Simulation summary

Crystal, Symmetry, System, Theory, Remark, Result
molybdenum phosphide (MoP), "P6̄m2, no. 187", "vacancy-assisted Sn migration, on P's site, paired with a vacancy of P", RPBE on r²SCAN geometries, not checked against measurements; activation energies built on it missed their lab check, Em in the (001) plane 2.06 eV; upper bound on the 3D migration barrier 3.68 eV; energy of the highest solute–vacancy exchange transition state above the lowest-energy solute–vacancy pair 2.06 eV
zirconium nitride (ZrN), "Fm3̄m, no. 225", "vacancy-assisted Bi migration, on N's site, paired with a vacancy of N", optB86b-vdW on r²SCAN geometries, not checked against measurements; activation energies built on it missed their lab check, migration barrier in all three dimensions 3.09 eV; energy of the highest solute–vacancy exchange transition state above the lowest-energy solute–vacancy pair 2.56 eV
titanium silicon carbide (Ti₃SiC₂), "P6₃/mmc, no. 194", "vacancy-assisted Pd migration, on Si's site, paired with a vacancy of Si", optB86b-vdW on r²SCAN geometries, not checked against measurements; activation energies built on it missed their lab check, Em in the (001) plane 0.71 eV; energy of the highest solute–vacancy exchange transition state above the lowest-energy solute–vacancy pair 0.19 eV
diffusion of the pair of substitutional Cl and a vacancy on Ni sites in bulk NiAl, -, -, RPBE, the same calculation in r2SCAN missed its lab check, E_mig 2.58 eV
hafnium diboride (HfB₂), "P6/mmm, no. 191", "vacancy-assisted Re migration, on Hf's site, paired with a vacancy of Hf", r²SCAN, not checked against measurements; activation energies built on it missed their lab check, Em in the (001) plane 6.01 eV; upper bound on the 3D migration barrier 9.11 eV; energy of the highest solute–vacancy exchange transition state above the lowest-energy solute–vacancy pair 5.87 eV
diffusion of the pair of substitutional S and a vacancy on Al sites along the coincidence interface of Al3Sc(111) with Ti(0001), -, "matched at 1:4 surface cells, rotated by 0°, Ti strained by -1.6% and -1.6%", GGA-PBEsol, the same calculation in r2SCAN missed its lab check; an idealized interface, "ΔEm ([101̄]) 1.33 eV; ΔEm ([1̄21̄]) 1.33 eV; excess migration barrier over bulk for the easiest direction -0.02 eV; migration barrier in the easiest direction minus the bulk's, plus the segregation energy -0.86 eV"
diniobium nitride (Nb₂N), "P3̄1m, no. 162", "vacancy-assisted Mg migration, on Nb's site, paired with a vacancy of Nb", optB86b-vdW on r²SCAN geometries, not checked against measurements; activation energies built on it missed their lab check, Em in the (001) plane 3.21 eV; upper bound on the 3D migration barrier 3.64 eV; energy of the highest solute–vacancy exchange transition state above the lowest-energy solute–vacancy pair 1.47 eV
niobium diboride (NbB₂), "P6/mmm, no. 191", "vacancy-assisted Hf migration, on Nb's site, paired with a vacancy of Nb", RPBE on r²SCAN geometries, not checked against measurements; activation energies built on it missed their lab check, Em in the (001) plane 6.06 eV; upper bound on the 3D migration barrier 8.99 eV; energy of the highest solute–vacancy exchange transition state above the lowest-energy solute–vacancy pair 6.06 eV